First-principles data

With r2SCAN, we obtain for an O atom (neighbours Zn at 1.99 Å (which has 4 O), Zn at 1.99 Å (3 O), Zn at 2.01 Å (4 O), In at 2.29 Å (6 O); 2.37 Å from the defect) at an O vacancy holding two H (charge 0; as two H on metals; the missing O was bonded to 4 Zn; nearest metals Zn at 1.9 Å, Zn at 1.9 Å, Zn at 1.9 Å, Zn at 2.2 Å and Ga at 3.5 Å) in non-crystalline In–Ga–Zn oxide with [In]:[Ga]:[Zn] = 5:1:6 (remark: such values missed their lab check; a learned potential made the glass) a quadrupole coupling C_Q of ¹⁷O of -2.10 MHz and a field-gradient asymmetry η of 0.44.